Computed values

hexagonal La₂O₂S in P-3m1, no. 164, r2SCAN-optimized structure / G0W0 and the Bethe-Salpeter equation, for the lowest exciton, which may be dark or indirect (remark: estimated for the indirect exciton, with the direct one at 4.44 eV) / calculated optical gap: 4.11 eV